{"formula": "AuCu7Pt4", "sg": "P-3m1", "xc": "DFT-r2SCAN", "reflectance at a wavelength of 450 nm [%]": 59, "reflectance at a wavelength of 550 nm [%]": 65, "reflectance at a wavelength of 633 nm [%]": 71, "reflectance at a wavelength of 650 nm [%]": 71}
{"formula": "SrPdCuSbAs", "sg": "P4/nmm", "xc": "DFT-r2SCAN", "reflectance at a wavelength of 450 nm [%]": 30, "reflectance at a wavelength of 550 nm [%]": 28, "reflectance at a wavelength of 633 nm [%]": 49, "reflectance at a wavelength of 650 nm [%]": 53}
{"formula": "AuPt6W", "sg": "P4/mmm", "xc": "DFT-r2SCAN", "reflectance at a wavelength of 450 nm [%]": 68, "reflectance at a wavelength of 550 nm [%]": 70, "reflectance at a wavelength of 633 nm [%]": 70, "reflectance at a wavelength of 650 nm [%]": 71}
{"formula": "Bi3Rh4MgLa2", "sg": "P-4m2", "xc": "DFT-r2SCAN", "reflectance at a wavelength of 450 nm [%]": 48, "reflectance at a wavelength of 550 nm [%]": 49, "reflectance at a wavelength of 633 nm [%]": 49, "reflectance at a wavelength of 650 nm [%]": 48}
{"formula": "Sr2NiGa3", "sg": "Pmm2", "xc": "DFT-r2SCAN", "reflectance at a wavelength of 450 nm [%]": 41, "reflectance at a wavelength of 550 nm [%]": 61, "reflectance at a wavelength of 633 nm [%]": 64, "reflectance at a wavelength of 650 nm [%]": 64}
{"formula": "CdPd5", "sg": "Cmmm", "xc": "DFT-r2SCAN", "reflectance at a wavelength of 450 nm [%]": 59, "reflectance at a wavelength of 550 nm [%]": 65, "reflectance at a wavelength of 633 nm [%]": 68, "reflectance at a wavelength of 650 nm [%]": 69}
{"formula": "Fe7Pt", "sg": "Im-3m", "xc": "DFT-r2SCAN", "reflectance at a wavelength of 450 nm [%]": 51, "reflectance at a wavelength of 550 nm [%]": 56, "reflectance at a wavelength of 633 nm [%]": 57, "reflectance at a wavelength of 650 nm [%]": 58}
{"formula": "Ni2Sr3Ge4", "sg": "C2/m", "xc": "DFT-r2SCAN", "reflectance at a wavelength of 450 nm [%]": 37, "reflectance at a wavelength of 550 nm [%]": 42, "reflectance at a wavelength of 633 nm [%]": 48, "reflectance at a wavelength of 650 nm [%]": 48}
{"formula": "Ga2Ir2Ba", "sg": "I4/mmm", "xc": "DFT-r2SCAN", "reflectance at a wavelength of 450 nm [%]": 47, "reflectance at a wavelength of 550 nm [%]": 52, "reflectance at a wavelength of 633 nm [%]": 48, "reflectance at a wavelength of 650 nm [%]": 48}
{"formula": "CdYbBaSb2", "sg": "Cmc2_1", "xc": "r2SCAN+rVV10", "reflectance at a wavelength of 450 nm [%]": 43, "reflectance at a wavelength of 550 nm [%]": 42, "reflectance at a wavelength of 633 nm [%]": 37, "reflectance at a wavelength of 650 nm [%]": 36}
{"formula": "LuCuSn", "sg": "P63/mmc", "xc": "DFT-r2SCAN", "reflectance at a wavelength of 450 nm [%]": 36, "reflectance at a wavelength of 550 nm [%]": 52, "reflectance at a wavelength of 633 nm [%]": 64, "reflectance at a wavelength of 650 nm [%]": 64}
{"formula": "zirconium tin carbide MAX phase", "xc": "DFT-r2SCAN", "reflectance at a wavelength of 450 nm [%]": 50, "reflectance at a wavelength of 550 nm [%]": 48, "reflectance at a wavelength of 633 nm [%]": 47, "reflectance at a wavelength of 650 nm [%]": 47}
{"formula": "TaNi6Cu5", "sg": "P2/m", "xc": "DFT-r2SCAN", "reflectance at a wavelength of 450 nm [%]": 58, "reflectance at a wavelength of 550 nm [%]": 64, "reflectance at a wavelength of 633 nm [%]": 67, "reflectance at a wavelength of 650 nm [%]": 68}
{"formula": "Au6YCa", "sg": "C2/m", "xc": "DFT-r2SCAN", "reflectance at a wavelength of 450 nm [%]": 45, "reflectance at a wavelength of 550 nm [%]": 62, "reflectance at a wavelength of 633 nm [%]": 76, "reflectance at a wavelength of 650 nm [%]": 78}
{"formula": "AlPtNiHf", "sg": "F-43m", "xc": "DFT-r2SCAN", "reflectance at a wavelength of 450 nm [%]": 41, "reflectance at a wavelength of 550 nm [%]": 42, "reflectance at a wavelength of 633 nm [%]": 33, "reflectance at a wavelength of 650 nm [%]": 32}
{"formula": "NbZr2HfN", "sg": "P4/mmm", "xc": "DFT-r2SCAN", "reflectance at a wavelength of 450 nm [%]": 50, "reflectance at a wavelength of 550 nm [%]": 54, "reflectance at a wavelength of 633 nm [%]": 57, "reflectance at a wavelength of 650 nm [%]": 57}
{"formula": "Y2B5", "sg": "P2_1/c", "xc": "DFT-r2SCAN", "reflectance at a wavelength of 450 nm [%]": 40, "reflectance at a wavelength of 550 nm [%]": 42, "reflectance at a wavelength of 633 nm [%]": 44, "reflectance at a wavelength of 650 nm [%]": 44}
{"formula": "Ta4BS5", "sg": "C2/m", "xc": "DFT-r2SCAN", "reflectance at a wavelength of 450 nm [%]": 49, "reflectance at a wavelength of 550 nm [%]": 45, "reflectance at a wavelength of 633 nm [%]": 44, "reflectance at a wavelength of 650 nm [%]": 44}
{"formula": "RuYSb", "sg": "Pnma", "xc": "DFT-r2SCAN", "reflectance at a wavelength of 450 nm [%]": 43, "reflectance at a wavelength of 550 nm [%]": 44, "reflectance at a wavelength of 633 nm [%]": 44, "reflectance at a wavelength of 650 nm [%]": 44}
{"formula": "Zn6Sc5Ca", "sg": "Immm", "xc": "DFT-r2SCAN", "reflectance at a wavelength of 450 nm [%]": 47, "reflectance at a wavelength of 550 nm [%]": 47, "reflectance at a wavelength of 633 nm [%]": 50, "reflectance at a wavelength of 650 nm [%]": 50}
{"formula": "Ga2Ni2Sr", "sg": "I4/mmm", "xc": "DFT-r2SCAN", "reflectance at a wavelength of 450 nm [%]": 45, "reflectance at a wavelength of 550 nm [%]": 50, "reflectance at a wavelength of 633 nm [%]": 55, "reflectance at a wavelength of 650 nm [%]": 57}
{"formula": "ScHfAl2", "sg": "Cmmm", "xc": "DFT-r2SCAN", "reflectance at a wavelength of 450 nm [%]": 48, "reflectance at a wavelength of 550 nm [%]": 51, "reflectance at a wavelength of 633 nm [%]": 53, "reflectance at a wavelength of 650 nm [%]": 53}
{"formula": "ZnAg2Y", "sg": "Cmcm", "xc": "DFT-r2SCAN", "reflectance at a wavelength of 450 nm [%]": 55, "reflectance at a wavelength of 550 nm [%]": 69, "reflectance at a wavelength of 633 nm [%]": 73, "reflectance at a wavelength of 650 nm [%]": 74}
{"formula": "AlYC", "sg": "Cmcm", "xc": "r2SCAN+rVV10", "reflectance at a wavelength of 450 nm [%]": 41, "reflectance at a wavelength of 550 nm [%]": 41, "reflectance at a wavelength of 633 nm [%]": 40, "reflectance at a wavelength of 650 nm [%]": 41}
{"formula": "Ba2Ga4AlGe3", "sg": "P-4m2", "xc": "DFT-r2SCAN", "reflectance at a wavelength of 450 nm [%]": 61, "reflectance at a wavelength of 550 nm [%]": 58, "reflectance at a wavelength of 633 nm [%]": 56, "reflectance at a wavelength of 650 nm [%]": 56}
{"formula": "CrVB4", "sg": "Immm", "xc": "DFT-r2SCAN", "reflectance at a wavelength of 450 nm [%]": 50, "reflectance at a wavelength of 550 nm [%]": 52, "reflectance at a wavelength of 633 nm [%]": 53, "reflectance at a wavelength of 650 nm [%]": 54}
{"formula": "GaAg2Mg6", "sg": "Immm", "xc": "DFT-r2SCAN", "reflectance at a wavelength of 450 nm [%]": 83, "reflectance at a wavelength of 550 nm [%]": 84, "reflectance at a wavelength of 633 nm [%]": 83, "reflectance at a wavelength of 650 nm [%]": 83}
{"formula": "CoNi3Se8", "sg": "C2/m", "xc": "r2SCAN+rVV10", "reflectance at a wavelength of 450 nm [%]": 58, "reflectance at a wavelength of 550 nm [%]": 57, "reflectance at a wavelength of 633 nm [%]": 58, "reflectance at a wavelength of 650 nm [%]": 58}
{"formula": "Ni2PtSi", "sg": "P4/mmm", "xc": "DFT-r2SCAN", "reflectance at a wavelength of 450 nm [%]": 62, "reflectance at a wavelength of 550 nm [%]": 65, "reflectance at a wavelength of 633 nm [%]": 68, "reflectance at a wavelength of 650 nm [%]": 68}
{"formula": "SnZnAuZr", "sg": "Pmmm", "xc": "DFT-r2SCAN", "reflectance at a wavelength of 450 nm [%]": 51, "reflectance at a wavelength of 550 nm [%]": 54, "reflectance at a wavelength of 633 nm [%]": 49, "reflectance at a wavelength of 650 nm [%]": 49}
{"formula": "RhFe4V", "sg": "Cmmm", "xc": "DFT-r2SCAN", "reflectance at a wavelength of 450 nm [%]": 60, "reflectance at a wavelength of 550 nm [%]": 54, "reflectance at a wavelength of 633 nm [%]": 54, "reflectance at a wavelength of 650 nm [%]": 54}
{"formula": "Ga3Pt4Mg2", "sg": "Cmce", "xc": "DFT-r2SCAN", "reflectance at a wavelength of 450 nm [%]": 54, "reflectance at a wavelength of 550 nm [%]": 60, "reflectance at a wavelength of 633 nm [%]": 66, "reflectance at a wavelength of 650 nm [%]": 67}